DFT results

Compound & System & Theory & Remark & Result \\
\hline
methylated a-SiO$_{2}$ slab modeling SiOCH, bearing 2.8 Si-CH$_{3}$ groups and 1.4 OH groups per nm² & reaction [C5H15N2Si]* + Ru(tmm)(CO)3 → [C5H15N2Si]Ru(tmm)(CO)2* + CO (Ru(tmm)(CO)3 = tricarbonyl(trimethylenemethane)ruthenium) at a full inhibitor layer of tris(dimethylamino)(methyl)silane (bound by SiMe(NMe2)3 + H* → SiC5H15N2* + C2H7N; 0.7 per nm²), 1.45 nm² cell & ωB97M-V//r2SCAN+rVV10 & not checked against measurements; an unconfirmed saddle; one patch of a glass that a learned potential made; the slab may have a lower form & transition-state energy relative to the separated reactants 1.34 eV; E$_{TS}$ − E$_{IS}$, with the adsorbed state as initial state (IS) 1.93 eV \\
a-Si$_{3}$N$_{4}$ surface bearing 4.3 NH$_{2}$ groups and 4.3 NH groups per nm² & reaction [CH3O3S]* + Hf(NMe2)4 → NMe2* + [CH3O3S]Hf(NMe2)3 (Hf(NMe2)4 = tetrakis(dimethylamido)hafnium) at a full inhibitor layer of methanesulfonic acid (bound by MeSO3H + NH2* → CH3SO3* + NH3; 3.4 per nm²), less one molecule per cell,, 1.16 nm² cell & rev-vdW-DF2//r2SCAN+rVV10 & not checked against measurements; an unconfirmed saddle; its edge-sharing tetrahedra may be unusually reactive; one patch of a glass that a learned potential made; the slab has a lower form & transition-state energy relative to the separated reactants 0.95 eV; E$_{TS}$ − E$_{IS}$, with the adsorbed state as initial state (IS) 1.79 eV \\
a-Al$_{2}$O$_{3}$ (7.2 OH/nm²) & reaction O-H* + HfCl4 → O-HfCl3* + HCl at a full inhibitor layer of bis(dimethylamino)dimethylsilane (bound by SiMe2(NMe2)2 + H* → SiC4H12N* + C2H7N; 1.8 per nm²), less one molecule per cell,, 1.11 nm² cell & ωB97M-V//r2SCAN+rVV10 & not checked against measurements; one patch of a glass that a learned potential made; the slab has a lower form & transition-state energy relative to the separated reactants -1.93 eV; E$_{TS}$ − E$_{IS}$, with the adsorbed state as initial state (IS) 0.98 eV; change in transition-state energy due to the inhibitor (inhibited − uninhibited, most favorable site on each) -0.01 eV; ΔE$_{rxn}$ (separated reactants → adsorbed products) -1.99 eV; reaction energy to the fully separated products, referenced to the separated reactants -1.74 eV \\
pristine Ru(0001) & reaction Ru(tmm)(CO)3 → C7H5O3Ru* + H* (by C-H scission; Ru(tmm)(CO)3 = tricarbonyl(trimethylenemethane)ruthenium) at a full inhibitor layer of 1,3-dimethylimidazol-2-ylidene (bound by IMe → C5H7N2* + ½ H2; 3.8 per nm²), 1.57 nm² cell & optB88-vdW//r2SCAN+rVV10 & not checked against measurements; from a constrained structure, not a true saddle & transition-state energy relative to the separated reactants 3.76 eV; E$_{TS}$ − E$_{IS}$, with the adsorbed state as initial state (IS) 4.40 eV; change in transition-state energy due to the inhibitor (inhibited − uninhibited, most favorable site on each) 6.48 eV \\
bare W(110) & reaction HfCp(NMe2)3 → Hf(C5H5)(NMe2)2* + NMe2* (HfCp(NMe2)3 = (cyclopentadienyl)tris(dimethylamido)hafnium) at a full inhibitor layer of C6H6 (bound by C6H6 → C6H5* + ½ H2; 2.7 per nm²), 1.48 nm² cell & r2SCAN+rVV10 & not checked against measurements; from a constrained structure, not a true saddle; the inhibitors move aside, over an unknown barrier & transition-state energy relative to the separated reactants 2.21 eV; E$_{TS}$ − E$_{IS}$, with the adsorbed state as initial state (IS) 3.12 eV; change in transition-state energy due to the inhibitor (inhibited − uninhibited, most favorable site on each) 5.18 eV \\
a-HfO$_{2}$ (6.7 OH/nm²) & reaction [C6H6N]* + HfCp(NMe2)3 → NMe2* + [C6H6N]Hf(C5H5)(NMe2)2 (HfCp(NMe2)3 = (cyclopentadienyl)tris(dimethylamido)hafnium) at a full inhibitor layer of aniline (bound by aniline + OH* → C6H6N* + H2O; 4.2 per nm²), 1.19 nm² cell & optB88-vdW//r2SCAN+rVV10 & not checked against measurements; from a constrained structure, not a true saddle; one patch of a glass that a learned potential made & transition-state energy relative to the separated reactants 2.53 eV; E$_{TS}$ − E$_{IS}$, with the adsorbed state as initial state (IS) 3.49 eV \\
bare TiN(100) & reaction [C6H6N]* + HfCl4 → Cl* + [C6H6N]HfCl3 at a full inhibitor layer of aniline (bound by aniline → C6H6N* + ½ H2; 4.5 per nm²), 1.78 nm² cell & rev-vdW-DF2//r2SCAN+rVV10 & not checked against measurements; from a constrained structure, not a true saddle; the constraint may raise the top & transition-state energy relative to the separated reactants 1.39 eV; E$_{TS}$ − E$_{IS}$, with the adsorbed state as initial state (IS) 1.64 eV \\